{"compound": "SnGe2As4", "space_group": "#111", "system": "In_Ge, 1/8 substitution", "method": "TM", "calculated max. energy gap near E_F [eV]": 0.235, "calculated energy gap between occupied and unoccupied states [eV]": 0.000}
{"compound": "Sn3Br2I4", "space_group": "P-3m1", "system": "Se substituting for Br, 12.5% Se", "method": "BEEF-vdW", "maximum spin magnetic moment on a single atom [Bohr magnetons]": 0.193}
{"compound": "Pt5SnSb (platinum tin antimonide)", "space_group": "#123", "system": "neutral V_Pt (10-fold site), 28-atom simulation cell, with respect to the elemental phases", "method": "BEEF-vdW", "remark": "doubtful: it includes the strain energy of another functional's geometry", "ΔE_f [eV]": 0.4}
{"compound": "Zr-Pd compound Zr3Pd5", "space_group": "#123", "system": "(110) facet, slab thickness = 12.2 Å", "method": "BEEF-vdW", "work function [eV]": 4.2}
{"compound": "Ce-Ag-Cd compound CeAgCd2", "space_group": "#225", "method": "r2SCAN+SOC", "magnetization M [μB/atom]": 0.3}
{"compound": "Y-Pd-Al compound Y3Pd2Al", "space_group": "#123", "system": "(110) facet, slab thickness = 9.8 Å", "method": "SevenNet-l3i5 (machine-learned potential)", "γ_surf [J/m^2]": 0.7}
{"compound": "Fe2PtPd", "space_group": "P4/mmm", "system": "(110) surface, 9.5 Å film", "method": "HISS", "remark": "doubtful: the run may have ended in a false, metastable or unconverged electronic or spin state", "N(E) within ~0.2 eV of E_F [states/eV per atom]": 0.256, "spin polarization ratio near the Fermi energy [%]": -21.29, "maximum spin magnetic moment on a single atom [Bohr magnetons]": 3.583}
{"compound": "Mg3Zn3S5Se", "space_group": "#8", "system": "neutral V_Zn (site 1 of 2), 36-atom supercell", "method": "DFT (r2SCAN)", "calculated max. energy gap near E_F [eV]": 1.366, "calculated energy gap between occupied and unoccupied states [eV]": 1.366}
{"compound": "CsLiPbSe2 (cesium lithium lead selenide)", "space_group": "#12", "system": "(001) facet, slab thickness = 9.8 Å", "method": "DFT (PBEsol)", "calculated band gap [eV]": 1.5}
{"compound": "VWSi4", "space_group": "P4/mmm", "system": "(110) surface, 9.0 Å film", "method": "DFT (r2SCAN)", "N(E) within ~0.2 eV of E_F [states/eV per atom]": 0.682}
{"compound": "Ru-Ni-Al compound RuNi4Al5", "space_group": "#123", "system": "(110) facet, slab thickness = 6.2 Å", "method": "DFT (r2SCAN)", "N(E) within ~0.2 eV of E_F [states/eV per atom]": 0.497}
{"compound": "Zr-Ta compound ZrTa2", "space_group": "#194", "system": "(10-10) facet, slab thickness = 14.4 Å", "method": "r2SCAN+D3(BJ)", "N(E) within ~0.2 eV of E_F [states/eV per atom]": 1.348}
{"compound": "CsBiO2", "space_group": "C2/c", "system": "neutral Bi vacancy, 32-atom cell", "method": "DFT (PBEsol)", "total magnetic moment per cell [Bohr magnetons]": 1, "maximum spin magnetic moment on a single atom [Bohr magnetons]": 0.235}
{"compound": "Ru2Ge3 (ruthenium germanide)", "space_group": "#116", "system": "Ag_Ru (site 1 of 3), 12.5% Ag substitution", "method": "hybrid DFT (HSE06)", "calculated energy gap between occupied and unoccupied states [eV]": 0.000}
{"compound": "Ba2Cu3BiO6 (barium copper bismuth oxide)", "space_group": "#123", "system": "(101) facet, slab thickness = 11.0 Å", "method": "DFT (PBEsol)", "work function [eV]": 3.5}
{"compound": "LaYFe2CGe2", "space_group": "#8", "system": "(010) facet, slab thickness = 6.0 Å", "method": "HSEsol", "remark": "doubtful: it includes the strain energy of another functional's geometry", "γ_surf [J/m^2]": 1.4}
{"compound": "Co-Ag-Cu compound Co2Ag2Cu3", "space_group": "#8", "system": "Au_Ag (next to 4 Ag, 5 Co and 3 Cu), 1/10 substitution", "method": "HSE12s", "N(E) within ~0.4 eV of E_F [states/eV per atom]": 0.223}
{"compound": "Na2B2Se7", "space_group": "#2", "system": "K_Na, 1/8 substitution", "method": "DFT (PBEsol)", "substitutional energy [eV]": -0.4}
{"compound": "SnZnO2", "space_group": "Pm", "system": "(010) surface, 11.9 Å film", "method": "HSE03", "CBM depth below vacuum [eV]": 3.0}
{"compound": "Mo-Rh compound Mo3Rh5", "space_group": "#38", "method": "optB88-vdW", "N(E) within ~0.4 eV of E_F [states/eV per atom]": 0.784}
{"compound": "La-Au-Al compound La2Au6Al", "space_group": "#164", "method": "hybrid DFT (HSE06)", "remark": "doubtful: it includes the strain energy of another functional's geometry", "formation enthalpy [eV atom⁻¹]": -0.7}
{"compound": "ZrWMoN2 (zirconium tungsten molybdenum nitride)", "space_group": "#9", "system": "(010) facet, slab thickness = 10.4 Å", "method": "vdW-DF-cx", "N(E) within ~0.2 eV of E_F [states/eV per atom]": 0.472}
{"compound": "K2CdPbO4", "space_group": "P2/m", "system": "neutral K vacancy (site 1 of 2), 32-atom cell", "method": "DFT (r2SCAN)", "calculated max. energy gap near E_F [eV]": 0.979, "calculated energy gap between occupied and unoccupied states [eV]": 0.045}
{"compound": "La2FeAlC (lanthanum iron aluminum carbide)", "space_group": "#123", "method": "DFT (PBEsol)", "calculated band gap [eV]": 0.0}